Computed values

revTPSS run on tetragonal perovskite SrSnO3 finished: calculated bandgap = 1.7 eV; vs lab value: SrSnO3 (perovskite, Pnma): optical gap = 4.06 eV
r2SCAN meta-GGA run on Cd5S2Se2Te (space group Imm2, #44), (100) surface, 8.6 Å film finished: IP = 6.0 eV
GGA-PBEsol run on BaSrTi2O6 (space group Cm, #8), iron-for-titanium substitution (site 1 of 2), 1 in 6 finished: total magnetic moment per cell = 2 μB, max. atomic spin moment ms = 1.658 μB
GGA-PBEsol run on SnGeN2 (space group Ima2, #46), (010) surface, 7.7 Å film finished: electron affinity (EA) = 3.5 eV